Simulation summary

Compound	Space group	Case	Theory	Result
triclinic C3H6N10O3	P1	at 6 GPa	r2SCAN+rVV10	theoretical E_g (direct) 1.626 eV
tetragonal AgInCdSiSe4	I-4	-	HSE06	atomic volume 29 Å³/atom
rhombohedral CdAl4P4Te	R3m	-	HSE06	theoretical energy gap 0.8 eV
Ba2AsBr	R-3m	-	HSE06	heat of formation -1.8 eV/atom